Computed values

compound & space group & case & method & remark & total spin magnetic moment of the cell [μ_B] & maximum local spin moment [μ_B] \\
\hline
Rb3MnH5 & I4/mcm & Co substituting for Mn, 1 in 4 & AM05 & not the ground state & 18 & 4.126 \\
Mg2Si & Fm-3m & S substituting for Si, 1 in 16 & SCAN & doubtful & 0.336 & 0.003 \\
KTaO3 & Cmmm & neutral Ta vacancy, 40-atom cell & DFT (LDA) & - & 1.002 & 0.332 \\
cubic lanthanum sesquioxide & - & Sr incorporated on the La sublattice (Sr_La) (site 1 of 2), 1-in-16 replacement & PBEsol+SOC & doubtful & 0.221 & 0.016 \\
AlSb & F-43m & Ru substituting for Al, 1 in 16 & DFT (r2SCAN) & - & 1 & 0.677 \\
SrGa2B2O7 & Cmcm & neutral Ga-site vacancy (V_Ga), calculated in a cell of 48 atoms & PBEsol+D3(BJ) & - & 3 & 0.793 \\
thortveitite (Sc2Si2O7) & C2/m & Cr substituting for Sc, 1 in 8 & SOGGA11 & - & 3 & 2.794 \\
Mg4SSe3 & Pmn21 & P substituting for S, 1 in 4 & BEEF-vdW & - & 1 & 0.300 \\